Simulation summary

| Compound | Symmetry | Case | Functional | Net spin on all the Al atoms [electrons] | Net spin on all the Fe atoms [electrons] | Net spin on all the O atoms [electrons] |
|---|---|---|---|---|---|---|
| alpha-Al2O3 | #167 | Fe interstitial (Fe_i), spin-1/2 center with charge +3 and approximate inversion symmetry (Ci) | DD-PBE0 on HSE06 geometries | 0.00 | 0.99 | 0.01 |